Calculated properties

We ran r²SCAN on cubic Ga3N4Ti (Pm-3m, #221) and found that its energy of formation is -0.48 eV/atom. When rhombohedral BrIN2Sr4 (R-3m, #166) is calculated with HSE, the calculated least direct gap is 2.91 eV.